With RPBE//rev-vdW-DF2, we obtain for the overall reaction MoO2I2(g) + 3 HCOOH(g) → Mo(s) + 3 CO2(g) + 2 H2O(g) + 2 HI(g) (remark: this method missed its lab check, putting depositions too far uphill) a reaction energy (electronic) of 0.47 eV, a reaction free energy at 200 °C with each gas at 1 bar of -1.51 eV, a reaction free energy at 300 °C with each gas at 1 bar of -1.87 eV and a reaction free energy at 400 °C with each gas at 1 bar of -2.23 eV. With RPBE//rev-vdW-DF2, we obtain for the reaction RuCl2(CO)3(g) → Ru(s) + Cl2(g) + 3 CO(g) (remark: this method missed its lab check, putting depositions too far uphill) a reaction energy (electronic) of 3.87 eV, a reaction free energy at 200 °C with each gas at 1 bar of 1.76 eV, a reaction free energy at 300 °C with each gas at 1 bar of 1.36 eV and a reaction free energy at 400 °C with each gas at 1 bar of 0.97 eV. With optB88-vdW//rev-vdW-DF2, we obtain for the reaction Rh(C2H4)2(acac)(g) + 43/4 O2(g) → Rh(s) + 7 CO2(g) + 2 CO(g) + 15/2 H2O(g) (acac: acetylacetonate) (remark: this method missed its lab check, putting depositions too far uphill) a reaction energy (electronic) of -42.75 eV, a reaction free energy at 200 °C with each gas at 1 bar of -45.76 eV, a reaction free energy at 300 °C with each gas at 1 bar of -46.41 eV and a reaction free energy at 400 °C with each gas at 1 bar of -47.05 eV.